First-principles data

Compound, Symmetry, Method, Result, measured
cesium manganese plutonium fluoride (Cs2Mn3PuF12), "C2/m, No. 12", r2SCAN+U, transport spin polarization 100 %, -
Pt2Mo-type MoNi2, Immm, r2SCAN, volume 12 Å^3/atom, -
Ta2W, I4/mmm, r2SCAN, ρ × λ (worst axis) 9.80 ×10⁻¹⁶ Ω m², -
Li3Nd2(BO3)3, P21/c, r2SCAN, average Bader volume per Li atom 3.1 Å^3; average Bader volume per Nd atom 15.8 Å^3; average Bader volume per B atom 1.5 Å^3; average Bader volume per O atom 14.4 Å^3, -
strontium zinc fluoride (SrZnF4), "P2_1/c, No. 14", r2SCAN shifted to the HSE06 gap, static index of refraction (electronic only) 1.48; high-frequency dielectric constant ε∞ 2.20; refractive index at 589 nm 1.49; optical birefringence (λ → ∞) 0.015; refractive-index anisotropy at 589 nm 0.016; Abbe number Vd 96, "SrZnF4 (I41/a): refractive index 1.455 (at 589 nm, mean index of uniaxial crystal)"
actinium bismuth sulfide (AcBi3S6), "P2_1/m, No. 11", r2SCAN+rVV10, average Bi Bader charge 1.39 e; average Ac Bader charge 2.07 e; average S Bader charge -1.04 e, -
hafnium zirconium silicide (HfZrSi), "Fmmm, No. 69", r2SCAN, average interband ε₂ between 800 and 2500 nm 29, -
LaFeSi2, P21/m, r2SCAN, magnetic moment per atom 0.0 Bohr magnetons per atom, -
La6Ge3TeSe2, "C2/m, No. 12", r2SCAN+rVV10, "absorption cross section per particle volume (C_abs/V) for a small sphere immersed in water, 400 to 700 nm 13 μm²/μm³; absorption cross section per particle volume (C_abs/V) for a small sphere immersed in water, 700 to 1350 nm 6.9 μm²/μm³", -
hexagonal delafossite YCuO2, -, r2SCAN shifted to the HSE06 gap, direct absorption edge (α = 1 μm⁻¹) 4.06 eV; theoretical onset energy in excess of the band gap Eg 0.11 eV; direct absorption edge (α = 10 μm⁻¹) 4.10 eV; direct-transition absorption coefficient α(589 nm) 0.00 per μm; ideal PCE at 0.5 μm absorber thickness (direct transitions only) 0.0 %, -
potassium cerium vanadium chloride (KCeVCl6), "P-31c, No. 163", r2SCAN+U+rVV10, theoretical VBM–CBM gap 1.2 eV, -
C16H14FeN6S4, "P-1, No. 2", r2SCAN+rVV10, elastic constant C45 -2.7 GPa; elastic constant C46 6.9 GPa; elastic constant C56 2.1 GPa, -
AcH2At, "P-3m1, No. 164", r2SCAN+rVV10, average Bader volume per Ac atom 24.4 Å^3; average Bader volume per H atom 10.6 Å^3; average Bader volume per At atom 49.2 Å^3, -
intermetallic Mg2AuAl, "P6_3/mmc, No. 194", r2SCAN, "ωp 4.93 eV; vF,rms 8.22 ×10⁵ m/s; ρ0 × λ 18.9 ×10⁻¹⁶ Ω m²; minimum plasma energy ħω_p 3.26 eV; maximum Drude plasma frequency 5.59 eV; ρλ product along the best axis 15.9 ×10⁻¹⁶ Ω m²", -
intermetallic SrRhPdGa2, "I-4m2, No. 119", r2SCAN, Ga 4p electron count per atom (filled states) 2.3; barycentre of the filled part of the Ga 4p band referenced to the Fermi energy -2.70 eV, -
intermetallic Y6RhPd2, "Immm, No. 71", r2SCAN, volume 25 Å^3/atom, -